| Crystal | Space group | Case | Method | Remark | Surface energy per unit area [J m⁻²] |
|---|---|---|---|---|---|
| (100) GdPd$_2$P$_2$ surface | I4/mmm | 8.2 Å thick layer | PBE+U | doubtful: it includes the strain energy of another functional's geometry | 1.1 |
| (110) Ti$_2$CN surface | P4/mmm | 8.6 Å thick layer | DFT (PBE) | - | 1.4 |
| (110) PtSn$_4$ surface | Ccce | 8.4 Å thick layer | DFT (r2SCAN) | doubtful: it includes the strain energy of another functional's geometry | 0.6 |
| Ag2NiSn | Pmn21 | (100) surface, 6.8 Å film | DFT (PBEsol) | - | 1.0 |
| (100) Fe$_2$AlB$_2$ MAB phase surface | - | 8.7 Å thick layer | DFT (PBEsol) | - | 3.3 |
| tetragonal SrTiO3 | I4/mcm | (100) surface, 8.2 Å film | DFT (PBEsol) | - | 1.1 |
| TaW | Pm-3m | (110) surface, 4.6 Å film | EAM (force field) | - | 2.2 |
| (110) rocksalt titanium nitride surface | Fm-3m | 8.9 Å thick layer | WC | doubtful: it includes the strain energy of another functional's geometry | 3.1 |